Crystal; Space group; Method; Calculated smallest valence-to-conduction band separation at the same k-point [eV]; experiment
NbBO4; I41/a; DFT-r2SCAN; 3.01; -
monoclinic FePSe; P2₁/c, No. 14; DFT-HSE06; 2.17; -
CsMnBr3; P63/mmc; r2SCAN+U; 4.16; -
LiB3O5; C2; DFT-r2SCAN; 8.20; LiB3O5 (Pna21): band gap = 7.78 eV (298 K, direct)
tetragonal Ag₂BaS₂; I4/mmm, No. 139; DFT-HSE06; 2.07; -
monoclinic Pd₃SeS₃Cl₂; Cm, No. 8; DFT-HSE06; 1.76; -
hexagonal TlIrS₂; P6₃/mmc, No. 194; DFT-HSE06; 1.47; -
Tl2ZnSiSe4; I-4; DFT-HSE06; 2.65; -